At the PBEsol+D3(BJ) level, Hg substituting for Al (6-fold site) in Ga2Al2SiO8 (space group Cm) (1 in 4) (remark: doubtful: it includes the strain energy of another functional's geometry) shows a substitution energy of 9.50 eV. At the MACE-MPA-0 (machine-learned potential) level, La_Ba in cubic Ba (space group #229) (1 in every 32 substituted) shows a substitution energy of 0.66 eV.